{"formula": "hydroxylated (101) face of α-cristobalite SiO₂ with 4.9 OH nm⁻² present as single silanols", "case": "band of the rock of CH3 bonded to C (the lower in wavenumber of 2 such; 2 modes per cell) at the reacting site after the step O-H* + Hf(MeCp)2Me(OMe) → O-Hf(MeCp)2Me* + MeOH, 1.6 nm² cell", "xc": "rev-vdW-DF2", "remark": "not checked against measurements; the product may have lower forms", "infrared intensity (per cell, field normal to the surface) [km/mol]": 2.1}
{"formula": "β-Si₃N₄(0001) with 6.0 NH₂/nm² and 6.0 NH/nm²", "case": "band of the free N-H stretch of hydrogen-bonded NH2 bonded to Hf and Si (the higher in wavenumber of 2 such; one mode per cell) at the reacting site before the step N-H* + N-Hf(NH2)3* → (N)2Hf(NH2)2* + NH3 (earlier: HfCl4 binds at N-H and loses Cl as HCl, then NH3 replaces the grafted group's Cl with NH2, releasing HCl (three times)), 1.5 nm² cell", "xc": "rev-vdW-DF2", "remark": "not checked against measurements", "infrared intensity (per cell, field normal to the surface) [km/mol]": 2.6}
{"formula": "hydroxylated (1̄11)-oriented monoclinic HfO₂ surface with 2.3 × 10¹⁴ terminal and 2.3 × 10¹⁴ bridging OH per cm²", "case": "band of the Hf-O stretch of OH bonded to Hf (one mode per cell) at the reacting site before the step O-H* + Si2Cl6 → O-Si(SiCl3)Cl2* + HCl (SiCl3 = trichlorosilyl), 1.3 nm² cell", "xc": "GGA-PBEsol", "remark": "not checked against measurements; less sure, as it couples to atoms that were held", "infrared intensity (per cell, field normal to the surface) [km/mol]": 22}
{"formula": "bare Ru(0001) surface", "case": "band of the C-O stretch of CO bonded to Ru (mixed with the C-O stretch of CO bonded to W; one mode per cell) at the reacting site after the step W(CO)6 → W(CO)5* + CO*, 1.0 nm² cell", "xc": "r2SCAN+rVV10", "remark": "not checked against measurements; the product may have lower forms", "infrared intensity (per cell, field normal to the surface) [km/mol]": 11}
{"formula": "a-InGaZnO₄ with 6.9 surface OH sites per nm²", "case": "band of the rock of CH2 bonded to C and Zn (mixed with the rock of CH3 bonded to C; one mode per cell) at the reacting site after the step O-H* + ZnEt2 → O-ZnEt* + C2H6, 1.2 nm² cell", "xc": "r2SCAN+rVV10", "remark": "not checked against measurements; one small patch, and a learned potential made the glass; noisy force constants; the product may have lower forms", "infrared intensity (per cell, field normal to the surface) [km/mol]": 0.0}
{"formula": "Mo(110), with half a layer of O in threefold hollows (2×1)", "case": "band of the rock of CH3 bonded to N (mixed with the antisymmetric N-C stretch of CH3 bonded to N; the 4th highest in wavenumber of 4 such; one mode per cell) at the reacting site after the step SiMe3(NMe2) → SiMe3* + NMe2*, 1.1 nm² cell", "xc": "rev-vdW-DF2", "remark": "not checked against measurements; the product may have lower forms", "infrared intensity (per cell, field normal to the surface) [km/mol]": 0.1}
{"formula": "H-passivated Si(100)-2×1 surface made up of H–Si–Si–H dimers", "case": "band of the rock of CH3 bonded to Al (the higher in wavenumber of 2 such; one mode per cell) at the reacting site after the step Si-H* + AlMe3 → Si-AlMe2* + CH4, 1.2 nm² cell", "xc": "rev-vdW-DF2", "remark": "not checked against measurements; the product may have lower forms", "infrared intensity (per cell, field normal to the surface) [km/mol]": 76}
{"formula": "hydroxylated α-Al₂O₃(11̄02) slab bearing 4.1 terminal and 4.1 bridged OH per square nanometer of surface", "case": "band of the bend of OH bonded to three Al (the 3rd highest in wavenumber of 4 such; one mode per cell) at the reacting site after the step O-H* + SiMe3(NMe2) → O-SiMe3* + HNMe2, 1.2 nm² cell", "xc": "rev-vdW-DF2", "remark": "not checked against measurements; the product may have lower forms", "infrared intensity (per cell, field normal to the surface) [km/mol]": 15}